We ran HSE06 hybrid DFT on Ti2CuAl2 (I4mm) and found that its calculated band gap is 0.0 eV.
When PdTa2O6 (P42/mnm) is calculated with LAK, the calculated band gap is 0.0 eV.
When CoNi3Ge2 (P4mm) (+2.4% biaxial strain parallel to (001), zero out-of-plane strain) is calculated with LAK, the calculated band gap is 0.0 eV.
When tetrabasic lead sulfate (Pb5SO8) ((001) in-plane biaxial strain of -2%) is calculated with GW (G₀W₀@PBE), the calculated band gap is 3.1 eV.
We ran HSE06 hybrid DFT on GaScO3 (Cmcm) (on the lattice of GaAlO3) and found that its calculated band gap is 4.9 eV.
When Sc2H2FBr3 (P3m1) is calculated with sX-LDA, the calculated band gap is 3.8 eV.
We ran HSE06 hybrid DFT on cubic Cu3N and found that its calculated band gap is 1.0 eV. Experiment gives it a band gap of 1.75 eV.
When ScB6As7 (R3) (at the lattice parameters of AlB6As7) is calculated with HSE06 hybrid DFT, the calculated band gap is 1.7 eV.